formula & case & theory & remark & C_Q(⁶⁷Zn) [MHz] \\
\hline
low-density a-InGaZnO$_{4}$ (ρ = 5.53 g/cm³) & Zn atom (bonded to 5 O and 1 H; to 5 O without the defect; 2.04 Å from the defect) at interstitial H (charge -1; as H on metal; nearest metals Zn at 1.6 Å, Zn at 2.0 Å, Zn at 2.6 Å, Ga at 3.1 Å and Ga at 3.2 Å) & HSE06 on r2SCAN geometries & such values missed their lab check; a learned potential made the glass; usually not the lowest form at this charge & 16.5 \\